Simulation summary

According to r2SCAN+rVV10, MoF6 adsorbed on amorphous Si3N4 with 4.3 NH2 and 4.3 NH per nm² (coverage 0.86 per nm², intact) (remark: the gap nearly closes, so it's sensitive to the cell and method; one small patch, and a learned potential made the glass; the surface is metastable, as it has a lower form; at best metastable, as a reacted form is lower in r2SCAN+rVV10) has a shortest bond from adsorbate Mo to surface N of 2.32 Å, a shortest hydrogen bond (N-H···F, from the surface's H to the acceptor) of 2.12 Å and a largest change in Mo-F bond length on adsorption of 0.046 Å.